La2Pd3Cd in Pnma, (111) surface / DFT-r2SCAN / WF 2.85 eV
Gd2Pt2Cd (201) surface in No. 127 / DFT-r2SCAN / WF 3.31 eV
Ba3MgO (211) surface in No. 221 / r2SCAN+rVV10 / WF 2.32 eV
Ag2Te2S in C2/m, (001) surface / r2SCAN+rVV10 / WF 5.07 eV
MoGe2 (22-43) surface in No. 180 / DFT-r2SCAN / WF 4.48 eV
inverse Heusler Fe2CoGa (210) surface / DFT-r2SCAN / WF 4.27 eV
FeAl3Si2 (100) surface in No. 60, treated as non-magnetic / DFT-r2SCAN / WF 4.62 eV
TaNi3 in Pmmn, (012) surface, no spin / DFT-r2SCAN / WF 4.75 eV
CsCl-type TmIr (221) surface / DFT-r2SCAN / WF 3.37 eV
CuRhTe4 (010) surface in No. 14 / DFT-r2SCAN / WF 4.67 eV
Mg2Ni4C (100) surface in No. 141, treated as non-magnetic / DFT-r2SCAN / WF 4.47 eV
Pd7Ag2 (0001) surface in No. 162 / RPBE / WF 5.10 eV
Y2Pt3Cu in P63/mmc, (10-12) surface / DFT-r2SCAN / WF 3.12 eV
D022 VAl3 (112) surface / DFT-r2SCAN / WF 4.35 eV
ScHfNb2C4 (01-18) surface in No. 166 / DFT-r2SCAN / WF 3.74 eV
LaScPt2Ge2 (10-12) surface in No. 164 / DFT-r2SCAN / WF 3.94 eV
ZrVSn (110) surface in No. 139 / DFT-r2SCAN / WF 4.05 eV
Ti2NbMo2 (10-17) surface in No. 166 / DFT-r2SCAN / WF 3.59 eV
LaSc2Se4 in Cmcm, (130) surface / DFT-r2SCAN / WF 3.08 eV
Cr5Al2C3 in R-3m, (01-12) surface / DFT-r2SCAN / WF 4.44 eV
Nb6GaSn (111) surface in No. 200 / DFT-r2SCAN / WF 3.83 eV
TbRh2Si2 in I4/mmm, (001) surface / DFT-r2SCAN / WF 2.80 eV
CaZrSb in I4/mmm, (001) surface / DFT-r2SCAN / WF 2.24 eV
Nb7P4 (20-1) surface in No. 12 / DFT-r2SCAN / WF 3.69 eV